Calculated properties

Compound; Space group; System; Functional; Remark; Electron work function [eV]
Bi₅Se₈(001) surface; #216; 6.0 Å film; DFT-PBEsol; -; 5.08
RhNi₃Si₂(010) surface; #26; 20.7 Å film; DFT-r2SCAN; -; 4.64
TiCo2Al3; P4/mmm; (110) surface, 9.9 Å film; DFT-HSE06; -; 4.37
Ag₂NiGaF₈(010) surface; #65; 11.1 Å film; DFT-PBEsol; doubtful; 7.07